Simulation summary

compound; symmetry; theory; remark; ΔEf [eV atom⁻¹]
HfTa₂N; P4/nmm, No. 129; optB88-vdW; doubtful: it includes the strain energy of another functional's geometry; -0.93
Co4Ni2Al5In; I4/mmm; AM05; doubtful: it includes the strain energy of another functional's geometry; -0.49